At the r2SCAN level, Hf substituting for Ti in ZrTiMoIr [F-43m] (1 in 8) shows a substitution energy of 0.06 eV.
At the LDA level, a W-on-Nb substitution (next to 3 C and 3 N) in monoclinic Zr₃Nb₂CN₄ [Cm] (1-in-6 replacement) (remark: doubtful: it includes the strain energy of another functional's geometry) shows a substitution energy of 1.79 eV.
At the r2SCAN-L level, a Ru-on-Si substitution in akimotoite (magnesium metasilicate) [R3̄] (1-in-14 replacement) (remark: doubtful: it includes the strain energy of another functional's geometry) shows a substitution energy of 5.74 eV.
According to MACE-MPA-0 (machine-learned potential), Si substituting for Ga (site 4 of 4) in InGa4Al3As8 [Pm] (1 in 16) has a substitution energy of 0.85 eV.
According to HSE06, Zr substituting for Ti in HfTiGe4 [C2/m] (1 in 6) (remark: doubtful: it includes the strain energy of another functional's geometry) has a substitution energy of -0.47 eV.
According to r2SCAN, a Ni-on-Cu substitution in stannite copper cadmium tin selenide (1-in-8 replacement) has a substitution energy of 0.57 eV.
According to HSE06, a N-on-C substitution in cubic Mg₂Sc₆C [Fm3̄m] (1-in-4 replacement) has a substitution energy of -1.96 eV.
According to PBEsol, W substituting for Ba in Ba2BiTaO6 [R-3] (1 in 6) has a substitution energy of 6.88 eV.
According to r2SCAN+SOC, a Bi-on-Nb substitution in cubic Li₃LaNb₄O₁₂ [Im3̄] (1-in-8 replacement) (remark: doubtful: it includes the strain energy of another functional's geometry) has a substitution energy of 5.60 eV.
At the r2SCAN level, a Se-on-Si substitution in SrSi2-type barium disilicide (1-in-32 replacement) (remark: doubtful: it includes the strain energy of another functional's geometry) shows a substitution energy of -0.56 eV.
According to LDA, a Sn-on-Te substitution in stannite-type Cu₂ZnSiTe₄ (1-in-16 replacement) has a substitution energy of 1.47 eV.
At the PBEsol level, an Ag-on-Pt substitution (next to 6 Te) in monoclinic Pt₂Te₃ [C2/m] (1-in-12 replacement) shows a substitution energy of 1.54 eV.
According to r2SCAN+D3(BJ), a P-on-O substitution (next to 2 Al and 2 Mg) in CaTi2O4-type magnesium aluminum oxide (1-in-40 replacement) has a substitution energy of 10.10 eV.
At the HSE06 level, a Ta-on-Zr substitution (site 1 of 2) in rhombohedral Zr₂WTi₂C₅ [R3m] (1-in-8 replacement) shows a substitution energy of -0.10 eV.
According to HSE06, a Pt-on-Be substitution in orthorhombic beryllium silicon nitride (1-in-8 replacement) has a substitution energy of 7.61 eV.
At the r2SCAN level, a Pb-on-Tl substitution in orthorhombic CaTl₂O₄ [Cmcm] (1-in-12 replacement) shows a substitution energy of -0.56 eV.